Simulation summary

At the r²SCAN+rVV10 level, a top Si atom (originally bonded to 3 N and 1 F) carrying 1 acnac (the surface has 1 F fewer; acnac = 4-iminopent-2-en-2-olate) on β-Si3N4(0001) with 6.0 F and 6.0 NH per nm² (1.50 nm² cell) shows a Bader atomic charge of Si of 3.23 e, a combined Bader charge of the ligands of -0.80 e, an outward relaxation of the Si atom of 0.05 Å, a shortest Si–surface bond length of 1.70 Å and a number of remaining Si–surface bonds of 3.